DFT results

With PBE, we obtain for Al substituting for W in WSiO4 (I-4m2) (1 in 4) a unit-cell parameter a of 5.987 angstrom, a cell parameter along the c axis of 6.262 angstrom, a ⟨dNN⟩ (dopant site, 4-fold coordination) of 1.756 angstrom and a ΔV_atom/V_atom of 6.387 %.

With PBEsol, we obtain for a (11-20) slab of BAlN2 (about 9 Å thick (on the ordered crystal's own axes)) a theoretical Eg^dir of 2.720 eV.

Calculations on AlFe2Mn (Immm) (under +0.75% of biaxial strain in the (100) plane ({110} on the underlying cubic axes)) with r²SCAN (remark: doubtful: the moment doesn't fit the electron count, so bands are partly filled on this k-mesh) yield a largest atomic spin magnetic moment of 3.248 μB.

Calculations on BaClBr (P4/nmm) with HSE06@PBE yield a theoretical max. energy gap near EF of 5.557 eV and a theoretical E_LUMO − E_HOMO of 5.557 eV.

Calculations on an AgCo(11-20) slab (P-6m2) (8.0 Å film) with r²SCAN yield a magnetization M of 0.92 μ_B/atom.

Calculations on a (010)-oriented surface of sinoite (Si2N2O) (11.0 Å film) with PBEsol yield an average nearest-neighbor distance of 1.654 angstrom, a film thickness measured between the outermost atomic centers of 9.721 angstrom and a shortest interatomic contact of 1.609 angstrom.

Calculations on a neutral N interstitial in HfSi5N8 (I-4) (28-atom cell) with PBEsol yield a net spin magnetic moment per cell of 1 μB and a largest atomic spin magnetic moment of 0.254 μB.

With LDA, we obtain for a two-dimensional (2D) nanosheet of ZrHf2S6 (C2/m) (2 layers) a conduction band minimum below the vacuum level of 5.55 eV.

In experiments on Fe2B (I4/mcm), a = 5.109, c = 4.249 Å and the density is 7.43 g/cm³. With LDA, we obtain for Fe2B (I4/mcm) a unit-cell parameter a of 4.944 angstrom, a cell parameter along the c axis of 4.043 angstrom, a density ρ of 8.235 g/cc, an average nearest-neighbor distance of 2.081 angstrom and a shortest interatomic contact of 2.021 angstrom.

As measured, TiO2 (phase not stated) has an electron affinity of 4 eV. With r²SCAN, we obtain for a TiO2-II(001) slab (Pbcn) (9.8 Å film) a conduction band minimum below the vacuum level of 4.41 eV.

Calculations on neutral H(i) in w-BN (P63mc) (36-atom cell, B-rich) with PBE (remark: doubtful: it includes the strain energy of another functional's geometry) yield a formation enthalpy of 5.35 eV.

Calculations on an AlIn2Sb2As(11-20) slab (P3m1) (4.4 Å film) with PBEsol yield a conduction band minimum below the vacuum level of 3.72 eV.

Calculations on ordered GaTe0.5S0.5 (R3m) with PET-OMat-S+D3(BJ) (machine-learned potential) yield a Voigt–Reuss–Hill shear modulus of 16.03 GPa, a Hill-averaged Young's modulus of 40.48 GPa, a single-crystal elastic constant C11 of 80.92 GPa, a single-crystal elastic constant C12 of 21.60 GPa, a single-crystal elastic constant C13 of 9.68 GPa and a single-crystal elastic constant C33 of 36.10 GPa.

With PBE, we obtain for the (10-10) surface of HfZr (R-3m) (5.5 Å film) an average nearest-neighbor distance of 2.982 angstrom, a film thickness measured between the outermost atomic centers of 4.142 angstrom and a shortest interatomic contact of 2.955 angstrom.

Calculations on CoMnP (P-62m) with LDA (remark: doubtful: the average over energy may be far from the value at the Fermi level itself, and can even change the other way) yield a density of states within about 0.4 eV of the Fermi energy of 0.804 states/eV per atom and a spin polarization near the Fermi level of -18.20 %.

With r²SCAN, we obtain for Ga substituting for Zn (6-fold site) in AgZn2 (P63/mmc) (4.17% Ga) (remark: doubtful: the k-mesh, or the interpolation on it, may be too coarse) a density of states within about 0.4 eV of the Fermi energy of 0.188 states/eV per atom.